{"compound": "Ga₂O₃ (amorphous)", "system": "Ga atom (bonded to 4 O; to 5 O without the defect; 3.47 Å from the defect) at an O vacancy (charge +2; the missing O was bonded to 3 Ga; nearest metals Ga at 1.9 Å, Ga at 1.9 Å, Ga at 2.0 Å, Ga at 3.1 Å and Ga at 3.2 Å)", "method": "DFT-r2SCAN", "remark": "not checked against measurements; a learned potential made the glass; without the cell's charged background, about 0.2 eV higher per unit of positive charge; with the core hole its sign may differ", "initial-state Ga 1s binding-energy shift (relative to its element's mean in the defect-free film) [eV]": 0.48, "initial-state Ga 1s binding-energy shift (relative to the same atom without the defect) [eV]": 0.25}
{"compound": "gas-phase oxidative addition MoHCp(CO)2 + H2O → MoH2Cp(OH)(CO)2", "method": "r2SCAN-D4//ωB97X-D3(BJ)", "remark": "the same calculation in ωB97M-V missed its lab check on transition metals' reaction enthalpies", "reaction enthalpy at 298 K [kJ/mol]": -46.7}
{"compound": "bixbyite Y₂O₃", "system": "vacancy-N pair (Vac_Y–N_O), charge -1, spin 1/2, on the Y site with 6 O at a mean 2.28 Å, about C1 symmetry, nucleus: O with 4 Y at 2.26 to 2.34 Å, 2.89 Å from the atom with the most spin", "method": "DFT-HSE06", "remark": "this charge is never the stable one", "net p spin on the atom (in its PAW sphere) [electrons]": 0.017}
{"compound": "AlN (wurtzite), Mg content 16.7% and Si content 16.7% of cation sites", "system": "(0001) film at -1% biaxial strain, one quasi-random Al32Mg8Si8N48 cell, lowest unconstrained path found for polarization reversal in 48 formula units", "method": "DFT-r2SCAN", "remark": "not checked against measurements", "switching barrier [meV per formula unit]": 85.1}
{"compound": "cubic SrTiO3 (Pm-3m) with La on 12.5% of the Sr sites (2.1×10²¹ cm⁻³)", "system": "periodic array of neutral dopants, at the undoped r2SCAN lattice, no spin-orbit coupling", "method": "TASK on r2SCAN geometries", "remark": "not checked against measurements", "calculated band gap of the undoped host [eV]": 2.708}
{"compound": "Ni₃Si", "space_group": "Pm3̄m, no. 221", "system": "Re diffusion by exchange with a vacancy, on Ni's site, paired with a vacancy of Ni", "method": "DFT-r2SCAN", "remark": "not checked against measurements", "solute-vacancy binding energy (positive if they attract) [eV]": 0.19}
{"compound": "zinc-blende AlP", "system": "substitutional Ag on the Al site", "method": "DFT-r2SCAN", "remark": "this charge state isn't settled", "Bader charge of the Ag atom (defect charge 0) [e]": 0.18}
{"compound": "Nb5 cluster adsorbed on the clean (1̄11) surface of monoclinic HfO₂", "system": "lowest form found, unreacted with the surface", "method": "DFT-PBEsol", "remark": "the same calculation in r2SCAN+rVV10 missed its lab check; rests on an intact structure that is metastable against reacting with the surface", "binding energy per atom against isolated adatoms (positive if bound) [eV]": 2.60, "energy to detach one atom as an isolated adatom [eV]": 3.19}
{"compound": "reaction Al(C2H5)* + H* → Al* + C2H6* on Al/Cu-terminated η2-CuAl(001) (axes b < c < a)", "method": "rev-vdW-DF2", "remark": "this method missed its lab check; a lower minimum lies just before the saddle", "activation barrier from the separately adsorbed reactants [eV]": 1.24}
{"compound": "F-doped cubic SrTiO₃ (Pm-3m) with 2.08% of the O sites substituted (1.0×10²¹ cm⁻³)", "system": "periodic array of neutral dopants, at the undoped r2SCAN lattice, no spin-orbit coupling", "method": "LAK on r2SCAN geometries", "remark": "not checked against measurements; forms that distort the whole host were lower", "Fermi level above the conduction band edge (undoped host with as many electrons in rigid bands) [eV]": 0.147, "density of states at the Fermi level (undoped host with as many electrons in rigid bands) [per eV per cm³]": 1.3e+22}
{"compound": "TaN", "space_group": "P6̄m2, no. 187", "system": "WC-type structure, in tension along [2-1-13], other stresses relaxed", "method": "DFT-r2SCAN", "transverse strain (along [01-10], at 1% tensile strain) [%]": -0.2, "transverse strain (along [01-10], at 2.5% tensile strain) [%]": -0.5, "transverse strain (along [01-10], at 5% tensile strain) [%]": -0.9, "transverse strain (along [01-10], at 7.5% tensile strain) [%]": -1.3, "transverse strain (along [01-10], at 10% tensile strain) [%]": -1.7, "transverse strain (along [01-10], at 12.5% tensile strain) [%]": -2.0}
{"compound": "a single W adatom on Hf(0001)", "method": "transition-state theory on r2SCAN+rVV10 with PBEsol's prefactor", "remark": "this method missed its lab check on barriers; functionals disagree on its spin; the slab's magnetism may be an artefact", "rate per path of hopping in the easiest direction (25 °C) [s⁻¹]": 5.3e+10}
{"compound": "CoSi₂", "space_group": "Fm3̄m, no. 225", "system": "(111) cleavage through a layer of substitutional In on Si sites, fluorite-type structure, 2.05 In per nm² or 1 per 4 primitive cells of the plane, neutral cell, cut between atomic planes 1.53 Å apart, with Si outermost on both sides", "method": "DFT-r2SCAN", "rigid separation energy (at a rigid opening of 0.25 Å) [J/m²]": 0.353, "rigid separation energy (at a rigid opening of 0.45 Å) [J/m²]": 0.864, "rigid separation energy (at a rigid opening of 0.65 Å) [J/m²]": 1.376, "rigid separation energy (at a rigid opening of 0.9 Å) [J/m²]": 1.926, "rigid separation energy (at a rigid opening of 1.4 Å) [J/m²]": 2.618, "rigid separation energy (at a rigid opening of 2.2 Å) [J/m²]": 2.954}
{"compound": "single Au adatom at a close-packed step of Pt(100)", "method": "DFT-PBEsol", "remark": "the same calculation in r2SCAN+rVV10 missed its lab check on metal adatoms", "adsorption energy at the step's foot, from the free atom (negative if bound) [eV]": -3.916}
{"compound": "third transition state in the aqueous cleavage of the Si-O bond of Si(OSiH3)2(OH)-OSiH3 (a cluster model of SiO2) by HF with HCl", "system": "3 further explicit waters, etchant at 1 mol/L, its parts already together, associative path; at this point: H transfer", "method": "ωB97M-V/SMD//B3LYP-D4", "Si-O Wiberg bond order (bond to the leaving group)": 0.46}
{"compound": "β-Si3N4(0001) with 6.0 NH2 and 6.0 NH per nm²", "system": "band of the rock of NH2 bonded to Si (3 modes per cell) at the reacting site before the step N-H* + Ru(EtCp)(dmpd) → N-Ru(EtCp)* + Hdmpd (dmpd = 2,4-dimethylpentadienyl), 1.5 nm² cell", "method": "DFT-PBEsol", "remark": "not checked against measurements", "infrared intensity (per cell, field normal to the surface) [km/mol]": 3.4}